HfO2 in the tetragonal P42/nmc phase with 6.25% magnesium and 12.5% niobium substitution on the cation sublattice, cell and ions relaxed to zero stress, single Hf26Nb4Mg2O64 SQS cell / r²SCAN+rVV10 (remark: the tetragonal cell is distorted, and is tetragonal only on average) / mass density ρ 9.613 g/cm^3
TiN in Fm-3m, B randomly substituted for N, N-site fraction 24%, overall site fraction 12.0/100 / PBEsol / ρ_calc 5.23 g/cm^3 / volume dilatation referred to a perfect lattice of as many sites (uncertain by no less than 0.5 percentage points) 4.0 %